Crystal, Space group, Case, measured, Theory, Remark, Result
hexagonal SrNiO3, P63/mmc, "+2.4% biaxial strain in the (11-20) plane, other dimensions held", -, DD-RSH-CAM, -, computed minimum vertical band gap 4.252 eV
C11H15CuCl2N2O2, P1, at 2 GPa, -, mBJ, -, computed minimum vertical band gap 0.977 eV
orthorhombic Sb4N6S, "Pnnm, orthorhombic", -, -, DD-r2SCANH, -, computed minimum vertical band gap 2.209 eV
α-carbon monoxide, "P213, cubic", uniaxial strain ∥ [001]: -1.2%, -, DD-RSH-CAM, "doubtful: the cells may differ in a second way, such as a distortion that only some of them made, so their differences needn't come from the stated change", computed minimum vertical band gap 12.88 eV
monoclinic Hg9PbMg2S6Te6, "Cm, monoclinic", -, -, B3LYP, -, computed minimum vertical band gap 0.430 eV
cubic Hg3SnS4, "P-43m, cubic", +2% (001) biaxial strain, -, CAM-B3LYP+SOC, -, computed minimum vertical band gap 4.096 eV
cubic GaScBr6, "Fm-3m, cubic", -, -, HSE06, -, computed minimum vertical band gap 1.563 eV
orthorhombic Bi2Ba2O5, "Ima2, orthorhombic", -, -, HSE06, -, computed minimum vertical band gap 2.251 eV; optical transition energy (median) 6.910 eV
orthorhombic MgRb2IBr3, "Immm, orthorhombic", 1.5 GPa, -, HLE17, -, computed minimum vertical band gap 4.606 eV
trirutile zinc tantalate, -, +1.5% (100) biaxial strain, unstrained ZnTa2O6 (Pbcn): band gap 4.36 eV, HSE06, -, computed minimum vertical band gap 4.396 eV; optical transition energy (median) 8.571 eV
monoclinic Ga3In5S8, "Pm, monoclinic", -, -, GW (G0W0 from PBEsol), -, computed minimum vertical band gap 2.182 eV
BaCuPS4, I-4, +4.5% biaxial strain in the (001) plane, -, r2SCAN+D4, -, computed minimum vertical band gap 2.473 eV